Calculated properties

At the HSE03 level, the (11-20) surface of ScZrSnC (P-6m2) (5.0 Å film) (remark: doubtful: it includes the strain energy of another functional's geometry) shows a surface energy γ of 1.88 J m-2.
At the r2SCAN level, the (11-20) surface plane of As1 La2 P1 (R-3m) (6.4 Å thin film) shows a surface energy γ of 1.35 J m-2.
According to PBEsol, the (11-20) surface of BaYPt2P2 (P-3m1) (10.3 Å film) has a surface energy γ of 1.24 J m-2.
At the PBEsol level, the (10-10) surface plane of Co3 Ga1 Mg2 (P6<sub>3</sub>/mmc) (4.2 Å thin film) shows a surface energy γ of 1.78 J m-2.